GdYBr6 (C2), sheet, 1 layer
functional: PBE+D3(BJ)
cleavage energy: 0.18 J/m²

(110) Li₂AuGa surface (F-43m), 8.7 Å film
functional: AM05
remark: doubtful: it includes the strain energy of another functional's geometry
E_surf: 0.99 J/m²

TaMoN₂ (P3), neutral vacant tantalum site (Va_Ta) (6-fold site), 36-atom cell, from the pure elements
functional: r²SCAN+SOC
remark: doubtful: it includes the strain energy of another functional's geometry
ΔEf: 1.03 eV

(010) PtNiSi₂ surface (Pmc2₁), 22.9 Å film
functional: DFT-LDA
E_surf: 2.45 J/m²

(110) Hf₂MnCo surface (P4/mmm), 6.6 Å film
functional: DFT (PBE)
remark: doubtful
theoretical energy gap: 0.00 eV

NbSnPtSe4S2, sheet
functional: DFT-LDA
remark: doubtful: it includes the strain energy of another functional's geometry
ΔHf: -0.47 eV per atom

Bi₄Sb₄S₆TeSe₅ (Pm)
functional: r²SCAN+D3(BJ)
volume: 27.0 A^3/atom

(111) alpha′-Ag₃In surface (Pm-3m), 7.3 Å film
functional: r²SCAN+SOC
remark: doubtful
density of states within about 0.2 eV of the Fermi energy: 0.407 states/eV per atom

HfTe₂ (P-3m1), substitutional phosphorus impurity at the tellurium site (P_Te), 1 in 18
functional: optB88-vdW
density of states within about 0.4 eV of the Fermi energy: 0.242 states/eV per atom

AgCuAs2S2 (Pmn21)
functional: PET-OMat-S (machine-learned potential)
remark: without LO-TO splitting
highest-frequency Γ mode without LO–TO splitting: 371 cm-1

(110) PtInGa surface (F-43m), 10.9 Å film
functional: DFT (PBEsol)
E_surf: 1.01 J/m²

(010) TiTa surface (Cmmm), 4.6 Å film
functional: DFT (PBE)
mean nearest-neighbour (NN) spacing: 2.645 Å
vertical distance between the film's topmost and bottommost nuclei: 2.089 Å
minimum distance between any two atoms: 2.635 Å